Crystal	Case	Theory	Remark	Si 2p3/2 binding energy (referenced to the vacuum level of the adsorbate-free surface, calibrated to one measured line) [eV]	Si 2p3/2 core-level shift with respect to the substrate line [eV]
bare β-Si3N4(0001)	surface Si atom (bonded to 3 N and H; 0.4 Å below the adsorbate-free surface's top heavy atom) beside intact adsorbed SiH3(NiPr2), coverage 0.67 per nm²	HSE06 ΔSCF on r2SCAN+rVV10 geometries	its lab check passed, but had no case like this; the surface is metastable, as it has a lower form; at best metastable, as a reacted form is lower	107.08	0.26
H–Si(110) (one Si–H bond per top-layer atom)	surface Si atom (bonded to 3 Si, and to Si of the adsorbate; level with the adsorbate-free surface's top heavy atom) beside the adsorbed product of the step Si-H* + SiH3(NiPr2) → Si-SiH3* + HNiPr2, surface concentration Γ = 0.80 nm⁻²	HSE06 ΔSCF on r2SCAN+rVV10 geometries	its lab check passed, but had no case like this; the product may have lower forms	104.03	0.07